At the ωB97M-V//ωB97X-D3(BJ) level, the gas-phase dissociative electron attachment e⁻ + SnCl2(OMe2) → SnCl(OMe2) + Cl⁻ (remark: not checked against measurements) shows a 0 K thermochemical limit for the reaction of 0.54 eV.

At the scalar-relativistic r2SCAN level, a free pair of neutral neon and rubidium atoms (state: lowest found, energy reference: free atoms) (remark: not checked against measurements) shows a pair interaction energy at an interatomic distance of 1.8 Å of 3.760 eV, a pair interaction energy at an interatomic distance of 2 Å of 1.718 eV, a pair interaction energy at an interatomic distance of 2.2 Å of 0.776 eV, a pair interaction energy at an interatomic distance of 2.4 Å of 0.353 eV, a pair interaction energy at an interatomic distance of 2.6 Å of 0.168 eV and a pair interaction energy at an interatomic distance of 2.8 Å of 0.087 eV.

According to r2SCAN ΔSCF on r2SCAN+rVV10 geometries, a Cl atom (in Cl3Ta; bonded to Ta, and to Ni of the surface; one of 2 alike) of reacted TaCl5 (split into Cl3Ta (on Ni and Si) and 2 × Cl (on Si)) on bare NiSi(010), in the setting Pnma, whose b is the shortest axis (coverage 0.89 per nm²) (remark: not checked against measurements; the thin slab distorts; the surface is metastable, as it has a lower form; other products may be lower) has a Cl 2p3/2 core-electron binding energy (CEBE) shift, with the work function of the surface without adsorbate added, vs. the mean CEBE of the inequivalent Cl atoms attached to Ta in an isolated TaCl$_5$ molecule of -2.00 eV, an initial-state part of the Cl 2p3/2 shift (relative to Cl bonded to Ta in gaseous TaCl5, the mean over its unlike such atoms, after adding the adsorbate-free surface's work function) of 0.18 eV and a final-state (screening) part of the Cl 2p3/2 shift (relative to Cl bonded to Ta in gaseous TaCl5, the mean over its unlike such atoms, after adding the adsorbate-free surface's work function) of -2.18 eV.

At the r2SCAN+rVV10 level, the reaction N-H* + HfCl4 → N-HfCl3* + HCl at a full inhibitor layer of acetic acid (bound by AcOH + NH2* → C2H3O2* + NH3; 4.3 per nm²), less one molecule per cell, on amorphous Si3N4 with 4.3 NH2 and 4.3 NH per nm² (1.16 nm² cell) (remark: one patch of a glass that a learned potential made; the slab has a lower form) shows a transition-state Bader charge of the reacting N atom of -2.15 e, a transition-state Bader charge of the reacting H atom of 0.37 e, a transition-state Bader charge of the reacting Hf atom of 2.53 e and a transition-state Bader charge of the reacting Cl atom of -0.39 e.

At the rev-vdW-DF2 level, a 180°-twisted PtS$_2$ bilayer with AbC CbA stacking (biaxial strain of -2%, stacking sequence read from the bottom up, capital letters denote anions) (remark: not checked against measurements; sensitive to the choice of valence shells) shows a relative energy ΔE (reference: AbC AcB stacking) of 93.77 meV per unit cell and a van der Waals gap (distance between facing atomic planes) of 3.665 angstrom.

At the r2SCAN+rVV10//rev-vdW-DF2 level, Al(N(CH3)2)F2 adsorbed on Al/Ir-terminated IrAl(110) (remark: the same calculation in rev-vdW-DF2 missed its lab check on binding energies) shows a free energy of adsorption with harmonic vibrational contributions at 200 °C and 10 Pa of -1.45 eV, a free energy of adsorption with harmonic vibrational contributions at 300 °C and 10 Pa of -1.16 eV and a free energy of adsorption with harmonic vibrational contributions at 400 °C and 10 Pa of -0.87 eV.

According to rev-vdW-DF2, the cleavage of chain-like *C6 into 2 *CCC on the (211) facet of Ir (chain-C6: a chain of bare carbon atoms) (remark: a much lower path may exist) has a carbon–carbon distance in the transition structure (bond being broken) of 2.05 angstrom, a ν$_{imag}$ of the transition state (magnitude, slab frozen) of 490 cm-1, a net atomic Bader charges summed over the adsorbate in the transition state of -1.41 e and a ΔE$_{ZPE}$‡ for the forward reaction of -0.11 eV.

At the r2SCAN+rVV10 level, a surface W atom (bonded to 10 W, and to I of the adsorbate; level with the adsorbate-free surface's top heavy atom; one of 3 alike) beside reacted EtI (split into C2H5 (on W) and I (on W)) on pristine tungsten (110) substrate (θ = 0.88 nm⁻²) (remark: other products may be lower) shows a min. W-W bond distance of 2.69 angstrom, a length of the longest tungsten–tungsten bond of 3.20 angstrom and an interatomic distance of the W-I bond (substrate to adsorbate) of 2.88 angstrom.

According to B3LYP-D4/C-PCM, the second intermediate in the aqueous cleavage of the Si-O bond of Si(OH)3-OGe(OH)3 (a cluster model of SiGe's oxide) by HF2⁻ (3 further explicit waters, etchant at 1 mol/L, associative path; at this point: adduct) has an interatomic distance r(Si-O) for the bond to the departing group of 2.017 angstrom, a new Si–F bond length of 1.676 angstrom and a new bond–leaving group bond angle of 176 degrees.

According to PBEsol (partly with r2SCAN force constants) + T-matrix and Boltzmann transport, Ca on Mg's site in MgO in Fm-3m (neutral, 1e20 defects/cm³) (remark: the same calculation in r2SCAN missed its lab check) has a phonon thermal conductivity k$_{ph}$ at 300 K for a Casimir length of 20 nm of 18.1 W/mK, a phonon thermal conductivity k$_{ph}$ at 300 K for a Casimir length of 100 nm of 29.3 W/mK and a phonon thermal conductivity k$_{ph}$ at 300 K for a Casimir length of 1000 nm of 39.6 W/mK.

According to LDA on r2SCAN geometries, slip by [001] on (110) in NiAl in Pm-3m (under 2% compressive biaxial strain in the plane) (remark: not checked against measurements) has an unstable stacking fault energy γ$_{usf}$ with relaxation only normal to the slip plane of 1286 mJ/m².

According to r2SCAN+rVV10, the etch step *Hf + *OH + HI(g) → *Hf-I + H2O(g) (HI turning OH into H2O) on HfO$_2$(001) in the monoclinic phase, hydroxylated with 7.6 bridge-site OH per nm² (1.06 nm² supercell) (remark: not checked against measurements; a barrierless path may exist) has an activation energy from the adsorbed state of 0.12 eV, a relative energy of the transition state, with the separated reactants as zero of -0.36 eV, a reverse activation energy from the adsorbed products of 0.62 eV and an overall activation barrier including product desorption (maximum energy increase from any state to a subsequent one) of 1.27 eV.

At the r2SCAN-D4/SMD//B3LYP-D4 with 12 explicit outer waters level, the aqueous equilibrium [Cd(H2O)7]²⁺ ⇌ [Cd(OH)(H2O)5]⁺ + H2O + H⁺ (remark: the same calculation in ωB97M-V/SMD missed its lab check; the method's mean absolute error on like measurements is 2.6 log units) shows a −log K$_a$ at 25 °C of 5.0.

At the r2SCAN + Boltzmann transport with a constant mean free path level, Heusler LiAg$_2$In in Fm-3m (crystal structure from r2SCAN) (remark: this method missed its lab check) shows an apparent charge-carrier density from the modulus of the mean Hall constant at 295 K of 9.72 ×10²² cm⁻³ and a Hall mobility per nanometre of carrier mean free path (T = 295 K) of 0.675 cm² V⁻¹ s⁻¹.

At the r2SCAN ΔSCF on r2SCAN+rVV10 geometries level, a C atom (bonded to N and 3 C; C-N 1.50 Å, C-C 1.52 to 1.53 Å) of intact adsorbed W(NtBu)2(NMe2)2 on clean α-Al$_2$O$_3$(0001) (θ = 0.73 nm⁻²) (remark: not checked against measurements) shows a core-level C 1s binding-energy shift (relative to C bonded to N and 3 C in gaseous W(NtBu)2(NMe2)2) of 0.29 eV, an initial-state part of the C 1s shift (relative to C bonded to N and 3 C in gaseous W(NtBu)2(NMe2)2) of 1.10 eV and a final-state (screening) part of the C 1s shift (relative to C bonded to N and 3 C in gaseous W(NtBu)2(NMe2)2) of -0.81 eV.

At the rev-vdW-DF2 level, CHOH(ads) on CO-precovered Rh(111) with a CO areal density of 9.9 × 10^14 cm⁻² (supercell area of 1.01 nm²) shows a d$_{min}$(C–Rh), adsorbate C to surface Rh of 2.02 angstrom, a d$_{min}$(O–Rh), adsorbate O to surface Rh of 2.29 angstrom, a C–H bond length in the adsorbate of 1.10 angstrom, a C–O bond length in the adsorbate of 1.40 angstrom and an O–H bond length in the adsorbate of 0.99 angstrom.